Calculated properties

## Sc2HfZn6(10-10) (P6/mmm, no. 191), slab thickness = 19.3 Å
r²SCAN results
surface energy: 1.65 J/m²

## HfFe5 (F-43m, no. 216), V(Hf)⁰ center, periodic cell with 24 atoms
N12 results
density of states within about 0.4 eV of the Fermi level: 1.011 states/eV per atom
spin polarisation near the Fermi level: -17.38 %
net spin moment of the cell: 41.66 μB
largest spin moment on one atom: 2.737 μB

## Ce2Pd2Cd, slab model of the (100) surface, film thickness ~12 Å
GGA-PBEsol results
density of states within about 0.2 eV of the Fermi level: 3.038 states/eV per atom
spin polarisation near the Fermi level: 61.40 %
largest spin moment on one atom: 0.967 μB

## HfCoAl2, slab model of the (001) surface, approximately 13 Å thick, indexed in the unit cell of the ordered structure
GGA-PBEsol results
work function: 4.00 eV

## Pb7Se6Te (R-3m, no. 166), Se(Pb)⁰ center (site 3 of 4), 42-atom cell, μi = μi(pure element)
r²SCAN results
defect formation energy: 2.77 eV

## BaSI (C2/m, no. 12)
GGA-PBEsol results
volume: 34.9 Å³ per atom

## Zr2NbSi2 (P4/mbm, no. 127), Mn(Nb) center, 1-in-6 replacement
PBEsol+DMFT results
largest lasting moment of a d shell in the paramagnet: 3.270 μB
largest instantaneous moment of a d shell: 3.496 μB

## TaSeTe (P3m1, no. 156), two-dimensional crystal, layer number N = 1
r2SCAN+D3(BJ) results
remark: doubtful
work function: 4.75 eV

## Hf7ZrC2N2 (C2, no. 5)
MACE-MPA-0 (machine-learned potential) results
transverse speed of sound in a polycrystal: 2.691 km/s
elastic Debye temperature: 354.0 K

## Nb3Si2 (P4/mbm), Mn substituting for Si, 1 in 12
r2SCAN+rVV10 results
density of states within about 0.4 eV of the Fermi level: 0.516 states/eV per atom
spin polarisation near the Fermi level: -11.05 %
net spin moment of the cell: 2.442 μB
largest spin moment on one atom: 2.961 μB

## Ga2PAs (P21/m), (010) surface, 13.7 Å film
MS-B86bl results
remark: doubtful: it includes the strain energy of another functional's geometry
surface energy: 0.69 J/m²

## Sr2Pt3ZnGe4 (P-4m2), Co substituting for Pt (4-fold site), 6.67% Co
r2SCAN+rVV10+SOC results
density of states within about 0.4 eV of the Fermi level: 0.414 states/eV per atom

## CsRbTlSb(010) (Imm2, no. 44), slab thickness = 6.2 Å
GGA-PBEsol results
surface energy: 0.14 J/m²

## Ba3Sr4(101) (I4/mmm, no. 139), slab thickness = 14.2 Å
HSE results
density of states within about 0.2 eV of the Fermi level: 1.255 states/eV per atom

## TaRh3, (111) film, about 11 Å thick
HSE results
density of states within about 0.2 eV of the Fermi level: 0.634 states/eV per atom

## AgCu3In (P-1, no. 2), V(Cu)⁰ center (site 3 of 4), 30-atom cell, μi = μi(pure element)
GGA-PBEsol results
defect formation energy: 0.68 eV

## magnesium orthovanadate(0001) (R-3m, no. 166), slab thickness = 9.1 Å
HSE results
electron affinity: 4.97 eV

## YMnNi4 (F-43m, no. 216), Zr(Y) center, 1-in-4 replacement
HSE results
density of states within about 0.4 eV of the Fermi level: 0.451 states/eV per atom
spin polarisation near the Fermi level: -29.88 %
net spin moment of the cell: 23.95 μB
largest spin moment on one atom: 4.394 μB

## Ba2Ir3AgSn4 (P-4m2, no. 115), V(Sn)⁰ center (site 3 of 3), 30-atom cell, μi = μi(pure element)
r²SCAN results
defect formation energy: 1.42 eV

## Ti2NbSi2 (P4/mbm, no. 127)
PET-MAD-S 1.6 (machine-learned potential) results
bulk modulus: 145 GPa

## Fe2Pt4Pd3(001) (C2/m, no. 12), slab thickness = 15.4 Å
r²SCAN results
density of states within about 0.2 eV of the Fermi level: 0.795 states/eV per atom
spin polarisation near the Fermi level: -36.00 %
largest spin moment on one atom: 3.461 μB

## Mg8Ag6Sn, slab model of the (10-11) surface, approximately 13 Å thick, indexed in the unit cell of the ordered structure
GGA-PBEsol results
density of states within about 0.2 eV of the Fermi level: 0.409 states/eV per atom

## Ta5Mo2, (0001) film, about 13 Å thick ({111} on the underlying cubic axes), with V for the outermost Ta
vdW-DF-C09 results
net moment: 0.24 μB per atom

## boron monoselenide, two-dimensional crystal
r²SCAN results
electron affinity: 2.89 eV